Computed values

Formula, Symmetry, Functional, Result
Zn3Pb5S7Se, "P3m1, No. 156", DFT (PBE), density ρ 5.456 g cm⁻³; mean NN distance 2.592 Å; unit-cell parameter a 4.010 Å; unit-cell parameter c 33.57 Å; mean distance d_avg of the 4 nearest atoms from the Pb site 2.906 Å
MgNi, "Pm-3m, No. 221", DFT (PBEsol), density ρ 5.050 g cm⁻³; mean NN distance 2.607 Å; unit-cell parameter a 3.011 Å; mean distance d_avg of the 8 nearest atoms from the Mg site 2.607 Å